We ran rev-vdW-DF2 on the band of the Si-O stretch of OH bonded to Si (mixed with the bend of OH bonded to Si; motion of the slab's own bonds; the higher in wavenumber of 2 such; one mode per cell) at the reacting site after the step O-H* + Si(nPr)Cl3 → O-Si(nPr)Cl2* + HCl on amorphous SiO$_{2}$ with 4.1 OH/nm² (1.5 nm² supercell) (remark: one small patch, and a learned potential made the glass; the product may have lower forms) and found that its ⟨d⟩ of the stretching bonds is 1.641 Å.